r2SCAN on HSE06 geometries predicts that a Fe interstitial defect in beta-Si3N4 (charge 0, spin 1, about S6 symmetry, nucleus: Si with 4 N at 1.73 to 1.74 Å, 3.46 Å from the atom with the most spin, mean of 6 alike) has a spin-up minus spin-down electron count in the atom's Voronoi cell of -0.003 electrons.

HSE06 gives the Fe-Ga pair (Fe_i–Ga_Si) in diamond cubic Si (charge +1, spin 2, about Cs symmetry, nucleus: Fe with 1 Ga at 2.43 Å and 9 Si at 2.46 to 2.89 Å, part of the defect and with the most spin) a spin-up minus spin-down electron count in the atom's Voronoi cell of 3.176 electrons, a site-projected net spin of s character (PAW sphere) of 0.019 electrons, a net p-electron spin within the atom's projector augmented-wave sphere of 0.017 electrons and a N_d↑ − N_d↓ in the atom's PAW sphere of 3.109 electrons.

PBEsol on HSE06 geometries predicts that F on O's site next to interstitial F in monoclinic HfO2 in P21/c (charge +1, spin 1/2, on the O site with 3 Hf at a mean 2.08 Å, about C1 symmetry, nucleus: Hf with 7 O at 2.04 to 2.24 Å, 4.24 Å from the atom with the most spin) (remark: a lower, rearranged state exists) has a spin-up minus spin-down electron count in the atom's Voronoi cell of 0.007 electrons.

HSE06 gives a Fe interstitial defect in 4H-SiC (4H polytype, charge -1, spin 1/2, about C1 symmetry, nucleus: Si with 4 C at 1.88 to 2.00 Å and 1 Fe at 2.22 Å, 2.22 Å from the atom with the most spin) a spin-up minus spin-down electron count in the atom's Voronoi cell of -0.006 electrons, a site-projected net spin of s character (PAW sphere) of -0.001 electrons, a net p-electron spin within the atom's projector augmented-wave sphere of 0.004 electrons and a N_d↑ − N_d↓ in the atom's PAW sphere of -0.003 electrons.

r2SCAN on HSE06 geometries gives Mg on Si's site next to N on O's site in alpha-quartz SiO2 in P3221 (charge +2, spin 1/2, about C1 symmetry, nucleus: Si with 4 O at 1.59 to 1.70 Å, 2.71 Å from the atom with the most spin) a spin-up minus spin-down electron count in the atom's Voronoi cell of 0.005 electrons.

r2SCAN on HSE06 geometries predicts that vanadium on the Ga site in monoclinic InGaZnO4 in P2/m (Ga and Zn ordered in rows, charge +1, spin 1/2, about Cs symmetry, nucleus: V with 5 O at 1.71 to 2.12 Å, part of the defect and with the most spin) has a spin-up minus spin-down electron count in the atom's Voronoi cell of 0.962 electrons.

HSE06 predicts that Cu on the Zr site in m-ZrO2 (charge -2, spin 1/2, about C1 symmetry, nucleus: Zr with 7 O at 1.99 to 2.29 Å, 3.75 Å from the atom with the most spin) has a spin-up minus spin-down electron count in the atom's Voronoi cell of 0.005 electrons, a site-projected net spin of s character (PAW sphere) of 0.001 electrons and a N_d↑ − N_d↓ in the atom's PAW sphere of 0.005 electrons.